[r2SCAN+rVV10] a-Al0.53La0.19Y0.18Hf0.1O1.108N0.295 (remark: a learned potential made the glass): density (d) = 4.966 g/cc, E = 116 GPa, average coordination number of the cations = 5.16, average bond length d_avg = 2.128 Å, formation energy E_f = -3.04 eV atom⁻¹
[r2SCAN meta-GGA] amorphous Ta80Ir20 alloy (remark: a learned potential made the glass): density (d) = 17.11 g/cc, mean number of nearest neighbours = 12.7, average bond length d_avg = 2.955 Å, formation energy E_f = -0.166 eV atom⁻¹
[r2SCAN+rVV10] a-Ge29Si19Te52 (remark: a learned potential made the glass): density (d) = 4.905 g/cc, E = 26.7 GPa, mean number of nearest neighbours = 2.92, average bond length d_avg = 2.592 Å, formation energy E_f = 0.0624 eV atom⁻¹
[r2SCAN+rVV10] amorphous 56SiO2–36GeO2–8CaO (mol%) (remark: a learned potential made the glass): density (d) = 2.926 g/cc, E = 58.6 GPa, average coordination number of the cations = 4.21, average bond length d_avg = 1.760 Å, formation energy E_f = -2.54 eV atom⁻¹